Calculated properties

r2SCAN+SOC predicts that Rb5NbO4F2 (space group Amm2, #38) has a spin-orbit-induced spin splitting in the valence band of 1 meV and a CB spin splitting of 0.00 meV.
r2SCAN+SOC gives NaSr2InCl8 (space group P2/m, #10) a spin-orbit-induced spin splitting in the valence band of 0.00 meV, a spin-splitting parameter α of the valence band of 0.00 eV Å, a CB spin splitting of 0.00 meV and a spin-splitting coefficient α_CB of 0.00 eV Å.
r2SCAN+SOC predicts that Na2InF5 (space group Cmcm, #63) has a spin-orbit-induced spin splitting in the valence band of 0.00 meV, a spin-splitting parameter α of the valence band of 0.00 eV Å, a CB spin splitting of 0.00 meV and a spin-splitting coefficient α_CB of 0.00 eV Å.
r2SCAN+SOC predicts that SiAsS (space group P-1, #2) has a spin-orbit-induced spin splitting in the valence band of 0.00 meV, a spin-splitting parameter α of the valence band of 0.00 eV Å, a CB spin splitting of 0.00 meV and a spin-splitting coefficient α_CB of 0.00 eV Å.
r2SCAN+SOC predicts that NbIrS4 (space group Pmn21, #31) has a spin-orbit-induced spin splitting in the valence band of 0.00 meV, a CB spin splitting of 0.00 meV and a spin-splitting coefficient α_CB of 0.06 eV Å.
r2SCAN+SOC predicts that W3Te4Se2 (space group P-6m2) has a spin-orbit-induced spin splitting in the valence band of 470 meV and a CB spin splitting of 18 meV.
r2SCAN+SOC gives RaPa2N4 (space group Fd-3m, #227) a spin-orbit-induced spin splitting in the valence band of 0.00 meV, a spin-splitting parameter α of the valence band of 0.00 eV Å, a CB spin splitting of 0.00 meV and a spin-splitting coefficient α_CB of 0.00 eV Å.
r2SCAN+SOC gives Rb2Hg2TeO6 (space group C2/m, #12) a spin-orbit-induced spin splitting in the valence band of 0.00 meV, a spin-splitting parameter α of the valence band of 0.00 eV Å, a CB spin splitting of 0.00 meV and a spin-splitting coefficient α_CB of 0.00 eV Å.
r2SCAN+SOC predicts that AcGeF7 (space group P21/m, #11) has a spin-orbit-induced spin splitting in the valence band of 0.00 meV, a spin-splitting parameter α of the valence band of 0.00 eV Å, a CB spin splitting of 0.00 meV and a spin-splitting coefficient α_CB of 0.00 eV Å.
r2SCAN+SOC gives Bi4MgTe7 (space group P-3m1) a spin-orbit-induced spin splitting in the valence band of 0.00 meV, a spin-splitting parameter α of the valence band of 0.00 eV Å, a CB spin splitting of 0.00 meV and a spin-splitting coefficient α_CB of 0.00 eV Å.
r2SCAN+SOC predicts that ordered NaInTe1.5S0.5 (space group C2, #5) has a spin-orbit-induced spin splitting in the valence band of 10 meV, a spin-splitting parameter α of the valence band of 0.27 eV Å, a CB spin splitting of 7 meV and a spin-splitting coefficient α_CB of 0.30 eV Å.
r2SCAN+SOC gives NaBiGe2Cl8 (space group P-1, #2) a spin-orbit-induced spin splitting in the valence band of 0.00 meV, a spin-splitting parameter α of the valence band of 0.00 eV Å, a CB spin splitting of 0.00 meV and a spin-splitting coefficient α_CB of 0.00 eV Å.